{"compound": "Mn₃Si", "space_group": "#225", "system": "Fe incorporated on the Si sublattice, 1 out of 8", "method": "r²SCAN", "remark": "doubtful: the cells may be in different spin or electronic states, so their differences needn't come from the stated change", "a-axis lattice constant [Å]": 5.667, "⟨d_NN⟩ (dopant site, 8-fold coordination) [Å]": 2.462, "relative change in volume per atom [%]": 5.314}
{"compound": "Be8SeO7", "space_group": "P3m1", "method": "PBEsol", "cell volume per atom [Å3/atom]": 8.0}
{"compound": "Ag₄Al₃", "space_group": "#71", "method": "WC", "near-Fermi-level density of states (DOS, window half-width ≈ 0.2 eV) [states/eV per atom]": 0.291}
{"compound": "HfGeO₄", "space_group": "#141", "system": "neutral O vacancy defect, calculated in a cell of 36 atoms", "method": "GW (G0W0@r2SCAN)", "calculated widest band gap in the vicinity of the Fermi level [eV]": 4.929, "calculated energy of the lowest unoccupied state relative to the highest occupied state [eV]": 4.929}
{"compound": "AgCuS", "space_group": "#63", "system": "neutral Cu-on-Ag antisite, 24 atoms per supercell, pure elements as reference", "method": "PBEsol+D3(BJ)", "remark": "doubtful: it includes the strain energy of another functional's geometry", "E_f [eV]": 0.39}
{"compound": "T2-Ta₅B₂Si", "system": "neutral Ta vacancy defect (9-fold site), calculated in a cell of 32 atoms", "method": "PBEsol", "near-Fermi-level density of states (DOS, window half-width ≈ 0.4 eV) [states/eV per atom]": 0.383}
{"compound": "In₂Ga₃P₄Sb", "space_group": "#1", "system": "neutral In vacancy defect (site 1 of 2), calculated in a cell of 30 atoms", "method": "r²SCAN", "remark": "doubtful", "net spin magnetic moment per cell [Bohr magnetons]": 1.001}
{"compound": "Tl₅BiSe₄", "space_group": "#12", "system": "(010) slab, d_slab = 4.3 Å", "method": "r²SCAN", "remark": "doubtful: it includes the strain energy of another functional's geometry", "surface formation energy [J/m^2]": 0.18}
{"compound": "In₆AlAs₅Sb₂", "space_group": "#1", "system": "neutral In self-interstitial, 28 atoms per supercell, pure elements as reference", "method": "PBEsol", "remark": "doubtful", "E_f [eV]": 2.17}
{"compound": "CaMgGe", "space_group": "P4/nmm", "system": "(001) surface, 14.6 Å film", "method": "HSE06", "surface formation energy [J/m^2]": 0.54}
{"compound": "ScIn2N3", "space_group": "P3m1", "system": "neutral Sc-on-In antisite (site 1 of 2), 24-atom cell", "method": "HSE06", "mean outward relaxation of the nearest neighbours around the defect [Å]": -0.051, "largest displacement magnitude among host-lattice atoms [Å]": 0.056}
{"compound": "YAlGe", "space_group": "#139", "system": "Cd incorporated on the Al sublattice, 1 out of 10", "method": "r2SCAN+rVV10", "near-Fermi-level density of states (DOS, window half-width ≈ 0.4 eV) [states/eV per atom]": 0.370}
{"compound": "Ba₂HfZr₂O₈", "space_group": "#12", "method": "HSE06", "remark": "doubtful: it includes the strain energy of another functional's geometry", "mixing enthalpy with respect to C2/m Ba₂Hf₃O₈ and C2/m Ba₂Zr₃O₈ [meV/atom]": -3.356}
{"compound": "MoMnGaC", "space_group": "#164", "system": "(112̄0) slab, d_slab = 7.4 Å", "method": "HSE06", "calculated band gap [eV]": 0.00}
{"compound": "NaTl2CrCl6", "space_group": "P-3m1", "system": "(11-20) surface, 10.3 Å film", "method": "HISS", "electron affinity [eV]": 3.76}
{"compound": "Hf2ZrFe", "space_group": "Cmc21", "method": "PBEsol", "near-Fermi-level density of states (DOS, window half-width ≈ 0.4 eV) [states/eV per atom]": 1.193, "mixing enthalpy with respect to Cmcm Zr₃Fe and Cmcm Hf₃Fe [meV/atom]": 3.202}
{"compound": "MgTi₂C", "space_group": "#160", "system": "(112̄0) slab, d_slab = 6.1 Å", "method": "LDA", "work function [eV]": 3.32}
{"compound": "Y₂LuScO₆", "space_group": "#187", "method": "DD-RSH-CAM", "calculated widest band gap in the vicinity of the Fermi level [eV]": 6.574, "calculated energy of the lowest unoccupied state relative to the highest occupied state [eV]": 6.574}
{"compound": "BaZn₂Sb₂", "space_group": "#164", "method": "r²SCAN", "enthalpy of formation [eV/atom]": -0.63}
{"compound": "VNi₅In", "space_group": "#123", "system": "neutral Ni vacancy defect (12-fold site), calculated in a cell of 28 atoms", "method": "SOGGA11", "near-Fermi-level density of states (DOS, window half-width ≈ 0.4 eV) [states/eV per atom]": 0.730}
{"compound": "Ni₂CuIn₂", "space_group": "#164", "system": "(101̄0) slab, d_slab = 10.7 Å", "method": "PBEsol", "near-Fermi-level density of states (DOS, window half-width ≈ 0.2 eV) [states/eV per atom]": 0.565}
{"compound": "SrMn₂F₆", "space_group": "#162", "method": "HISS", "net magnetization [μB/atom]": 1.11}
{"compound": "1T-TaS2", "space_group": "P-3m1", "system": "Pb substituting for Ta, 5.56% Pb", "method": "rVV10", "remark": "doubtful: the cells may differ in a second way, such as a distortion that only some of them made, so their differences needn't come from the stated change", "near-Fermi-level density of states (DOS, window half-width ≈ 0.4 eV) [states/eV per atom]": 0.396}
{"compound": "IrCo5Ni", "space_group": "I4mm", "method": "BLYP", "remark": "doubtful: it includes the strain energy of another functional's geometry", "enthalpy of formation [eV/atom]": 0.10}